Crystal & Method & Remark & ΔE$_{diss}$(0 K) [eV] \\
\hline
breakup of the free negative ion SbH$_2$(SiH$_3$)⁻ into SbH(SiH$_3$) and H⁻ fragments & ωB97M-V//ωB97X-D3(BJ) & not checked against measurements; the ion is at best metastable & 1.86 \\
gas-phase dissociation SiF3(StBu)⁻ (in loosely held pieces) → SiF3 + StBu⁻ & ωB97M-V//ωB97X-D3(BJ) & not checked against measurements & 3.01 \\
the gas-phase dissociation MoO2ClI⁻ → MoO2I + Cl⁻ & ωB97M-V//ωB97X-D3(BJ) & not checked against measurements & 3.47 \\
reaction TiHCl$_3$⁺(g, rearranged) → TiHCl$_2$⁺(g) + Cl(g) & ωB97M-V//ωB97X-D3(BJ) & not checked against measurements; a ground state's spin is unsure & 3.88 \\
gas-phase dissociation Hf(NMe2)(OMe)⁻ → Hf(OMe) + NMe2⁻ & ωB97M-V//ωB97X-D3(BJ) & not checked against measurements; more diffuse functions might bind the anion more & 3.37 \\
the gas-phase dissociation SnMe(OMe)⁻ → Sn(OMe)⁻ + CH3 & ωB97M-V//ωB97X-D3(BJ) & not checked against measurements & 2.26 \\
the gas-phase dissociation SeCl(NEtMe)⁻ (in loosely held pieces) → SeCl⁻ + NEtMe & ωB97M-V//ωB97X-D3(BJ) & not checked against measurements & 1.57 \\
fragmentation [SnH]⁺ → [Sn]⁺ + H (gas phase) & ωB97M-V//ωB97X-D3(BJ) & not checked against measurements & 2.32 \\